Calculations on the process HCOCl(g) + e⁻ → CHCl(g) + O⁺(g) + 2e⁻ with ωB97M-V//ωB97X-D3(BJ) (remark: not checked against measurements; a ground state's spin is unsure) yield a thermochemical threshold energy at 0 K of 21.52 eV.
Calculations on a single As-for-Ta substitution 4.0 Å under the terminating Al plane of Al₃Ta(110) (As displaced from the lattice site after relaxation) with BEEF-vdW on rescaled rev-vdW-DF2 geometries (remark: the same calculation in rev-vdW-DF2 missed its lab check on pure metals) yield a substitution energy (As taken from gaseous AsH3 minus 3/2 H2, Ta returned to solid Ta) of 1.64 eV.
Calculations on a C atom (bonded to H and 2 C; one of 4 alike) of intact adsorbed MgCp2 on clean Si(100)-p(2×2) surface with asymmetric dimers (surface concentration Γ = 0.85 nm⁻²) with r2SCAN ΔSCF on r2SCAN+rVV10 geometries (remark: its lab check passed, but had no case like this; partly dissociated, with a bond stretched by over 18%; less sure, as electrons probably drifted into a level that the hole pulls down) yield a core-level C 1s binding energy (from the vacuum level of the adsorbate-free surface, calibrated to one measured line) of 289.34 eV.
With HSE, we obtain for an O vacancy (V_O) in hafnium zirconate (HfZrO₄) in Pc (O site, 2 Hf + 1 Zr neighbours at a mean 2.11 Å, net moment 0 μB at charge +2 and 1 μB at charge +1) (remark: such barriers missed their lab check, and real ones can be far lower) a Marcus capture barrier (electron capture at charge +2) of 0.10 eV.
With r2SCAN-D4/SMD//B3LYP-D4 with 12 explicit outer waters, we obtain for the aqueous equilibrium [Fe(H2O)6]³⁺ + P2O7⁴⁻ ⇌ [Fe(HP2O7)(OH)(H2O)3]⁻ + 2 H2O (ligand, in any protonation state: pyrophosphate) (remark: the same calculation in ωB97M-V/SMD missed its lab check; the method's mean absolute error on like measurements is 1.9 log units) a log10 of the binding constant at 25 °C of 15.6.
Calculations on the HF₂⁻-induced splitting of the Si–N bond of the water-solvated silicon nitride cluster SiF₃-NHSiH₃ (no further explicit waters, etchant at 1 mol/L, associative path) with PBE0-D3(BJ)/SMD//B3LYP-D4 (remark: this method missed its lab check; with so few waters the separated reactants lie too high, so the etchant seems too reactive; ωB97M-V's Si-N barriers are far below those from measured etch rates) yield a Gibbs energy barrier at 25 °C (largest rise from the reactants or any minimum reached first) of 38.4 kJ/mol and a log10 of the Eyring rate per bond in s⁻¹ (25 °C, 1 mol/L of etchant) of 6.1.
Calculations on a stack of monoclinic HfO2(010) between TiN(001) electrodes with 7.5 more O per nm² (interface 1) with HSE (remark: one small model of the interface; this method failed its lab check) yield an electron barrier from the Fermi level to the oxide's CBM of 2.23 eV.
Calculations on the reaction AlH* + F* + SiH4(g) → AlH2* + SiH3F(g) at a top Al atom (originally bonded to 3 O and 3 F) on fluorinated α-Al₂O₃(0001) with 15.3 F/nm² (periodic surface cell, 1.37 nm² in area) with HSE06-D3(BJ)//r2SCAN+rVV10 (remark: not checked against measurements) yield a reaction energy of the ligand's uptake of 0.93 eV.